Computed values

Calculations on (1,3-cyclohexadiene)(p-cymene)ruthenium adsorbed on Pt(111) (clean surface) (1.07 nm² cell) with r2SCAN+rVV10 (remark: crowded by its periodic images; its electronic state is in doubt; the adsorbed molecule has a nearly broken bond) yield a nearest-neighbour distance from the molecule's Ru to surface Pt of 2.58 Å, a nearest-neighbour distance from the molecule's C to surface Pt of 2.12 Å, a maximum relative elongation of the molecule's Ru–C bonds on adsorption of 89 % and a net Bader charge on the adsorbed molecule of 0.54 e.